DFT results

Calculations on InGaZnO₄ (space group R3m) with 4% W substitution on the Zn sublattice (4.9×10²⁰ cm⁻³) (Ga and Zn each in their own layers, supercell of neutral dopants, lattice constants from undoped r2SCAN, 3m dopant site, SOC not included) with TASK on r2SCAN geometries (remark: not checked against measurements) yield a Fermi level above the conduction band edge of 1.042 eV. With HSE06 ΔSCF on r2SCAN+rVV10 geometries, we obtain for a Cl atom (bonded to Si; one of 2 alike) of intact adsorbed SiCl4 on AlN(10-10) slab with each top Al terminated by a single NH₂ and each top N by a single H (at a coverage of 1.08/nm²) (remark: its lab check passed, but had no case like this) a core-level Cl 2p3/2 binding energy (from the vacuum level of the adsorbate-free surface, calibrated to one measured line) of 202.11 eV. With LC-ωPBE-D3(BJ)/SMD//B3LYP-D4, we obtain for the aqueous oxidation of the Si-Si bond of Si(SiH3)(OH)2-SiH3 (a cluster model of silicon) by HOCl (3 further explicit waters, etchant at 1 mol/L, one-step oxidation) (remark: this method missed its lab check; the change with temperature is unreliable; only the oxidant's O transfer was searched, and its Cl transfer may be much faster) a log10 of the Eyring rate per bond in s⁻¹ (80 °C, 1 mol/L of etchant) of -0.1. With r2SCAN+rVV10, we obtain for the reaction C3H7* → H* + C3H6(g) (β-hydride elimination; the group's β H atom goes to the Ge atom that bore the alkyl) at the two atoms of one dimer (Ge-C3H7 and Ge-H) on otherwise H-passivated Ge(001)-2×1 surface (2.56 nm² simulation cell) a length of the new H-Ge bond in the product of 1.54 Å. Calculations on a dangling bond of N3≡Ga• type near the SiO₂ interface with both polar faces of Al₀.₂₅Ga₀.₇₅N (0.6 Å into the Al0.25Ga0.75N from interface 1, the metal face, (0001), of Al0.25Ga0.75N against SiO2, total charge 0, reaction: among the atoms of Ga-H + HF, a step that breaks Ga-H and O-H and forms Al-F, Ga-O, Ga-O and H-H) with r2SCAN+rVV10 (remark: one path at one site in one model; a more direct path may be much lower; may include a change elsewhere in the stack; more than one step, with one saddle converged; not checked against measurements) yield an energy of the transition state relative to the neutral passivated site alone and HF in the gas of -0.59 eV. With optB88-vdW//rev-vdW-DF2, we obtain for the reaction Ru(acac)2(CO)2* → Ru(acac)2(CO)* + CO* on Al-terminated RuAl(100) precovered with 14.9 Al per nm² (1.61 nm² cell, acac: acetylacetonate) (remark: the same calculation in rev-vdW-DF2 missed its lab check on clean surfaces' barriers; the layer is metastable; the clean surface was searched harder than the layer; it binds differently on the clean surface) an energy of the transition state less that on the clean surface, both relative to the gas of 1.59 eV. With DD-PBE0 on HSE06 geometries, we obtain for O on C's site next to Sn on C's site in C (Fd-3m) (charge -1, spin 1/2, about C1 symmetry, nucleus: C with 1 O at 1.30 Å and 3 C at 1.50 to 1.55 Å, 3.06 Å from the atom with the most spin) an isotropic ¹³C hyperfine coupling a of 28.0 MHz, an axial ¹³C hyperfine coupling b (A∥ = a + 2b) of 5.21 MHz and a net spin on the atom (in its Voronoi cell) of 0.035 electrons. With finite-field PBEsol, we obtain for those unreacted Si-H bonds that were held in place (8 per cell) around the step SiH3* → SiH* + H2(g) (at two bonded surface atoms (Ge-SiH3 and Ge-H)) on otherwise H-terminated Si(110) (slab model with a cell area of 1.3 nm²) (remark: not checked against measurements; each bond is taken as a local mode) a summed infrared intensity of their stretches (before the step, field normal to the surface) of 49 km/mol. Calculations on iodine transfer to the surface (SiH₂I₂* → SiH₂I* + I*) on tetragonal MoSi₂(112) with Si termination and an initial I adatom density of 5.6 nm⁻² (periodic surface cell of 1.24 square nanometres) with RPBE//rev-vdW-DF2 (remark: the surface itself rearranges; the barrier may be far too high, as the path may not begin at the reactant's lowest pose; the layer rearranges into a higher form than its reference, and a lower one may exist; the search may have missed a lower arrangement of the layer; the reactant is unbound in this method, so this means little) yield an activation barrier from the adsorbed reactant of 2.44 eV. Calculations on the monocation [Ga(C₈H₄O₄)(H₂O)₄]⁺ in water solution (octahedral, singlet, ligand bound by 2 carboxyl O; ligand, in any protonation state: phthalate) with B3LYP-D4/C-PCM with no outer waters yield a O-H bond length of the most positive H of 0.974 Å, a zero-point energy of 548.9 kJ/mol and a coordination number of Ga of 6. Calculations on antipolar o-Hf₀.₅Zr₀.₅O₂ (Pbca) with 12.5% Gd cation substitution compensated by 3.12% vacancies on the O sublattice (in-plane lattice fixed to the polar phase's (111) plane at 0% biaxial strain, most stable orientation of this phase, one Hf₁₄Zr₁₄Gd₄O₆₂ special quasirandom structure) with GGA-PBEsol (remark: not checked against measurements) yield an energy relative to the polar Pca21 film of -0.8 meV per formula unit. With r²SCAN, we obtain for an O atom (bonded to 3 Ga; 3.49 Å from the defect) at an O vacancy (charge +2; the missing O was bonded to 2 Ga and 2 Zn; nearest metals Ga at 2.1 Å, Zn at 2.2 Å, Ga at 2.4 Å, Ga at 3.5 Å and Zn at 3.5 Å) in amorphous Ga-Zn mixed oxide with a molar Ga-to-Zn ratio of 2:1 (remark: not checked against measurements; a learned potential made the glass; includes a lasting rearrangement of the glass; without the cell's charged background, about 0.2 eV higher per unit of positive charge; with the core hole its sign may differ) an initial-state O 1s binding-energy shift (relative to its element's mean in the defect-free film) of 0.39 eV and an initial-state O 1s binding-energy shift (relative to the same atom without the defect) of 0.79 eV.